Calculated properties

formula	system	theory	remark	thermochemical threshold E_th(0 K) [eV]
gas-phase dissociative ionization e⁻ + YH(vinyl)2 → YH(vinyl)⁺ + C2H3 + 2 e⁻	-	B2GP-PLYP-D3(BJ)//ωB97X-D3(BJ)	not checked against measurements	9.26
the gas-phase dissociative ionization e⁻ + iPr-amd → (CH3)2CHNC(CH3)N⁺ (rearranged) + iPr + 2 e⁻	parent molecule: the neutral radical of the N,N'-diisopropylacetamidinato ligand	PBE0-D3(BJ)//ωB97X-D3(BJ)	not checked against measurements	8.62
gas-phase dissociative ionization e⁻ + AlMe(OH) → AlMe + OH⁺ + 2 e⁻	-	r2SCAN-D4//ωB97X-D3(BJ)	not checked against measurements	17.18
gas-phase ion-pair formation e⁻ + ZrCl4(NHMe2) → ZrCl4⁻ + HNMe2⁺ + e⁻	-	PBE0-D3(BJ)//ωB97X-D3(BJ)	not checked against measurements	7.52